Simulation summary

Formula & Space group & Case & Theory & Result \\
\hline
Al$_{2}$BiSe$_{4}$ & P4/nnc & - & r2SCAN+rVV10 & calculated E$_{g}$ (direct) 2.69 eV; calculated E$_{g}$^SOC 1.80 eV \\
orthorhombic CoNdO$_{3}$ & - & absolute temperature 600 K & r2SCAN+U & 50% thermal conductivity accumulation frequency at 100 nm grain size 73 cm-1; 90% thermal conductivity accumulation frequency at 100 nm grain size 356 cm-1 \\